Compound; Symmetry; System; Functional; Remark; Result
Ga₂S₂Te; R3̄m; biaxially strained by -2% in the (0001) plane; r2SCAN+D4; -; DOS within ~0.2 eV of E_F 0.218 states/eV per atom
NbRu₂Al; P4/mmm; -; AM05; -; "DOS within ~0.2 eV of E_F 0.308 states/eV per atom; ⟨v_F⟩ 4.594 10⁵ m/s"
Hf₂Ti₂Si₃; C2/m; -; DFT-PBEsol; -; DOS within ~0.2 eV of E_F 0.618 states/eV per atom
Ti₂Ta₂Cr₂C₃; C2/m; -; optB86b-vdW; -; DOS within ~0.2 eV of E_F 0.447 states/eV per atom
MgCu3S2TeSe; Pm; -; DFT (LDA); -; DOS within ~0.2 eV of E_F 0.729 states/eV per atom
Mg₂TaO₃; P3̄m1; -; DFT-PBEsol; -; "DOS within ~0.2 eV of E_F 0.147 states/eV per atom; shear modulus (VRH average) 120.6 GPa; E_Hill 303.0 GPa; elastic stiffness c11 369.2 GPa; elastic stiffness c12 175.3 GPa; elastic stiffness c13 90.75 GPa"
YNi₂Ga; P6₃/mmc; -; optB88-vdW; -; DOS within ~0.2 eV of E_F 0.558 states/eV per atom
CrRu₂Rh₆; C2/m; biaxially strained by +2.4% in the (001) plane; MS-PBEl; -; DOS within ~0.2 eV of E_F 1.109 states/eV per atom
Zr₅Sb; Cmmm; -; DFT-PBEsol; -; DOS within ~0.2 eV of E_F 1.120 states/eV per atom
ordered In₀.₅Ga₀.₅As; Cmmm; in the unit cell of InGaSb₂; DFT-HSE06; doubtful: a control may not isolate what it is meant to, or may not be quite as described; DOS within ~0.2 eV of E_F 0.461 states/eV per atom
TiVPtSe₆; Cm; -; r2SCAN+D3(BJ); -; "DOS within ~0.2 eV of E_F 0.237 states/eV per atom; spin polarisation of the electronic states near the Fermi level 57.58 %; largest single-site spin moment (m_max) 1.408 Bohr magnetons"
RhCo3Ag; R3m; -; BEEF-vdW; -; "DOS within ~0.2 eV of E_F 1.062 states/eV per atom; spin polarisation of the electronic states near the Fermi level -64.42 %; largest single-site spin moment (m_max) 1.885 Bohr magnetons"
HfW2Si2C5; R3m; -; DFT-r2SCAN; doubtful: the average over energy may be far from the value at the Fermi level itself, and can even change the other way; DOS within ~0.2 eV of E_F 0.317 states/eV per atom
PdAuIn; I4mm; uniaxially strained by -2.25% along [001]; WC; -; "DOS within ~0.2 eV of E_F 0.372 states/eV per atom; ⟨v_F⟩ 10.08 10⁵ m/s"
Ti₄WCu₃; P4/mmm; -; WC; -; "DOS within ~0.2 eV of E_F 0.972 states/eV per atom; spin polarisation of the electronic states near the Fermi level 0.72 %; largest single-site spin moment (m_max) 0.600 Bohr magnetons"
Co2In; P63/mmc; -; optB88-vdW; -; "DOS within ~0.2 eV of E_F 2.039 states/eV per atom; spin polarisation of the electronic states near the Fermi level -71.42 %; largest single-site spin moment (m_max) 1.516 Bohr magnetons"
CrCo₄Ga₃; P4/mmm; -; WC; -; "DOS within ~0.2 eV of E_F 0.668 states/eV per atom; spin polarisation of the electronic states near the Fermi level 60.23 %; largest single-site spin moment (m_max) 1.518 Bohr magnetons"
Fe₂Pd; P3̄m1; -; PBEsol+SOC; -; "DOS within ~0.2 eV of E_F 1.163 states/eV per atom; largest single-site spin moment (m_max) 2.907 Bohr magnetons; largest magnitude of the atomic orbital moment μ_L 0.071 Bohr magnetons"
Mo2Ru; P-3m1; -; r2SCAN+rVV10; -; DOS within ~0.2 eV of E_F 1.125 states/eV per atom
WPt₂Se₃Te₃; Cm; at 4 gigapascals; r2SCAN+rVV10; -; "DOS within ~0.2 eV of E_F 0.591 states/eV per atom; shear modulus (VRH average) 30.51 GPa; E_Hill 80.55 GPa; ν_H 0.320"
Pd₅AgSe; P4/mmm; -; r2SCAN+rVV10; -; DOS within ~0.2 eV of E_F 0.441 states/eV per atom
Fe₄CoGa₅; P4/mmm; -; DFT-PBEsol; -; "DOS within ~0.2 eV of E_F 0.972 states/eV per atom; spin polarisation of the electronic states near the Fermi level -67.53 %; largest single-site spin moment (m_max) 0.741 Bohr magnetons"
W₂Co₃Al; P4/mmm; -; TM; -; DOS within ~0.2 eV of E_F 0.448 states/eV per atom
Y₂Ni₄AlSi₃; P4̄m2; biaxially strained by +0.8% in the (001) plane; DFT-r2SCAN; doubtful; DOS within ~0.2 eV of E_F 0.496 states/eV per atom
DyFe₃B₂; P6/mmm; -; DFT-r2SCAN; -; "DOS within ~0.2 eV of E_F 0.965 states/eV per atom; spin polarisation of the electronic states near the Fermi level -68.69 %; largest single-site spin moment (m_max) 4.722 Bohr magnetons"
Ni₂AlB₂; Cmmm; -; WC; -; DOS within ~0.2 eV of E_F 0.238 states/eV per atom
MgZn₂; C2/c; biaxially strained by +1% in the (001) plane; DFT (LDA); -; DOS within ~0.2 eV of E_F 0.267 states/eV per atom
Sc₅Cu₄Al; P4/mmm; [100] axis strained by +4.5%, remaining dimensions unchanged; r2SCAN+D3(BJ)-ATM; -; DOS within ~0.2 eV of E_F 0.672 states/eV per atom
Ti5Co3; P4/mmm; at 6 GPa; DFT (LDA); -; DOS within ~0.2 eV of E_F 0.986 states/eV per atom
Pt3Ni2; P-1; no spin; DFT (LDA); -; DOS within ~0.2 eV of E_F 2.171 states/eV per atom
TiSe; Pnma; -; DFT-PBEsol; -; DOS within ~0.2 eV of E_F 0.547 states/eV per atom
HfCo4Ge3; I4/mmm; -; HSEsol; doubtful: it relaxed to a cell whose proportions differ from the given one's by over 8%; "DOS within ~0.2 eV of E_F 0.200 states/eV per atom; spin polarisation of the electronic states near the Fermi level 67.97 %; elastic stiffness c11 224.3 GPa; elastic stiffness c12 188.7 GPa; elastic stiffness c13 139.4 GPa; elastic stiffness c33 272.6 GPa"